DFT results

A lead-on-silver substitution in rhombohedral YAgAl4Ge2 in R-3m (1 of 4 replaced) was studied in r2SCAN, where its D(E) averaged from about 0.4 eV below to about 0.4 eV above EF equals 0.295 states/eV per atom.

Within r2SCAN, a neutral lanthanum-site vacancy (next to 3 Au, 2 Ir and 1 Pd) in rhombohedral La8Ir3PdAu4 in R-3m (32 atoms per supercell) is found to have a D(E) averaged from about 0.4 eV below to about 0.4 eV above EF of 0.610 states/eV per atom.

Within PBEsol, a neutral zinc-site vacancy (site 1 of 2) in tetragonal ordered Zr2.5Ti0.5Zn2 in P4/mmm (40 atoms per supercell) is found to have a D(E) averaged from about 0.4 eV below to about 0.4 eV above EF of 0.907 states/eV per atom.

Zr6IrSb2 in P-62m was studied in r2SCAN, where its D(E) averaged from about 0.4 eV below to about 0.4 eV above EF equals 0.747 states/eV per atom.

Mo3Ga4 in Immm was studied in optPBE-vdW, where its D(E) averaged from about 0.4 eV below to about 0.4 eV above EF equals 0.583 states/eV per atom.

Within r2SCAN+D3(BJ)-ATM, LaRu2Ga2 in I4/mmm is found to have a D(E) averaged from about 0.4 eV below to about 0.4 eV above EF of 0.716 states/eV per atom.

A nickel-on-cobalt substitution in tetragonal BaCoGa6 in P4/mmm (1 of 4 replaced) was studied in r2SCAN, where its D(E) averaged from about 0.4 eV below to about 0.4 eV above EF equals 0.443 states/eV per atom.

A copper-on-nickel substitution in tetragonal Hf2Ni in I4/mcm (dopant: Cu, 25%) was studied in WC, where its D(E) averaged from about 0.4 eV below to about 0.4 eV above EF equals 1.136 states/eV per atom.

A neutral Ti-on-W antisite in Hf2WTiC4 in R3m (32-atom cell) was studied in r2SCAN+SOC, where its D(E) averaged from about 0.4 eV below to about 0.4 eV above EF equals 0.217 states/eV per atom.

Within r2SCAN, a neutral Sc vacancy in YSc2RhAl3Si2 in Amm2 (36-atom cell) is found to have a D(E) averaged from about 0.4 eV below to about 0.4 eV above EF of 0.274 states/eV per atom.

tetragonal NbRuN in P4/nmm was studied in PBEsol, where its D(E) averaged from about 0.4 eV below to about 0.4 eV above EF equals 0.680 states/eV per atom, its shear modulus (VRH average) equals 156.6 GPa, its Young's modulus (Voigt–Reuss–Hill average) equals 401.6 GPa, its c11 equals 513.0 GPa, its c12 equals 272.9 GPa and its c13 equals 191.7 GPa.

Within HSE06, orthorhombic In2Ag2Au2BiSb in Amm2 is found to have a D(E) averaged from about 0.4 eV below to about 0.4 eV above EF of 0.336 states/eV per atom.

Within PBEsol, a calcium-on-barium substitution (9-fold site) in trigonal Ba3SrPt2O9 in P-3m1 (1 of 6 replaced) is found to have a D(E) averaged from about 0.4 eV below to about 0.4 eV above EF of 0.644 states/eV per atom.

Within SOGGA, tetragonal La2Pd3CuAl4 in P-4m2 is found to have a D(E) averaged from about 0.4 eV below to about 0.4 eV above EF of 0.733 states/eV per atom.

Within TASK, an aluminum-on-niobium substitution in CuAu-type NbIr (dopant: Al, 25%) is found to have a D(E) averaged from about 0.4 eV below to about 0.4 eV above EF of 0.585 states/eV per atom.

Within PBEsol, an arsenic-on-selenium substitution (site 2 of 4) in triclinic FeSb2Se4 in P-1 (1 of 16 replaced) (remark: not the ground state) is found to have a D(E) averaged from about 0.4 eV below to about 0.4 eV above EF of 0.641 states/eV per atom, a spin polarisation near the Fermi level of -29.80 %, a net spin magnetisation per cell of 9.912 μB and a maximum spin magnetic moment on a single atom of 3.037 μB.

Within TM, tetragonal Y2BiO2 in I4/mmm is found to have a D(E) averaged from about 0.4 eV below to about 0.4 eV above EF of 0.123 states/eV per atom.

Pd3Ag2Al in C2/m was studied in r2SCAN+rVV10, where its D(E) averaged from about 0.4 eV below to about 0.4 eV above EF equals 0.251 states/eV per atom.

Within HSE12s, a neutral nitrogen-site vacancy in orthorhombic Ga4NAs3 in Amm2 (32 atoms per supercell) is found to have a D(E) averaged from about 0.4 eV below to about 0.4 eV above EF of 0.096 states/eV per atom.

cubic ordered Ba0.5Sr0.25Ca0.25 in F-43m was studied in r2SCAN, where its D(E) averaged from about 0.4 eV below to about 0.4 eV above EF equals 1.387 states/eV per atom.

A neutral Al interstitial in Y3IrNi2Al3 in P31m (27-atom cell) was studied in OFR2, where its D(E) averaged from about 0.4 eV below to about 0.4 eV above EF equals 0.618 states/eV per atom.

Hg substituting for In in Zr5InPb3 in P63/mcm (1 in 4) was studied in LDA, where its D(E) averaged from about 0.4 eV below to about 0.4 eV above EF equals 0.728 states/eV per atom.

Within rev-vdW-DF2, orthorhombic Nb5Ge in Cmmm is found to have a D(E) averaged from about 0.4 eV below to about 0.4 eV above EF of 0.878 states/eV per atom.

Within r2SCAN+SOC, monoclinic Ca3Ni2Ga3 in P21/m is found to have a D(E) averaged from about 0.4 eV below to about 0.4 eV above EF of 0.585 states/eV per atom.